Calculated properties

Task: estimate the WC result for AgY2RbS4 (space group P-6m2).
Answer: CBM effective mass 0.72 m0

Q: What does r²SCAN give for Li2NaF3 (space group I4/mmm)?
A: The CBM effective mass is 0.64 m0.

Q: What does r²SCAN give for Ca2SrBaP2O (space group I4mm)?
A: The CBM effective mass is 0.28 m0.

Q: What does r²SCAN give for Y4SeS5 (space group P-1) (remark: doubtful)?
A: The CBM effective mass is 0.61 m0.

Q: What does rVV10 give for BiScSb2S6 (space group R3m)?
A: The CBM effective mass is 0.25 m0.

Q: What does r2SCAN+D3(BJ) give for SiGe3S8 (space group P1)?
A: The CBM effective mass is 0.86 m0.

Task: estimate the WC result for La2S2Se (space group Immm).
Answer: CBM effective mass 0.71 m0

Q: What does PBEsol+D3 give for ordered AlP0.75As0.25 (space group Pmm2)?
A: The CBM effective mass is 0.29 m0.

Q: What does r²SCAN give for In3Os (space group P4_2/mnm)?
A: The CBM effective mass is 0.58 m0.

Task: estimate the r²SCAN result for GaCd2AgSe2S2 (space group Fmm2).
Answer: CBM effective mass 0.13 m0

Task: estimate the PBEsol result for AgTeS (space group P1).
Answer: CBM effective mass 0.36 m0

Q: What does PBEsol give for InAlLi2Se4 (space group I-4)?
A: The CBM effective mass is 0.25 m0.

Task: estimate the PBEsol result for ZnFr4AsP (space group R3m) (remark: doubtful: the gap is so narrow that the bands may be inverted).
Answer: CBM effective mass 0.20 m0

Task: estimate the r²SCAN result for BaAg2GeCl6 (space group R3).
Answer: CBM effective mass 0.92 m0

Q: What does SG4 give for Zn3CdGa2P2N8 (space group P1)?
A: The CBM effective mass is 0.28 m0.

Task: estimate the v2-sregTM result for AgK2PO4 (space group I-42m).
Answer: CBM effective mass 0.48 m0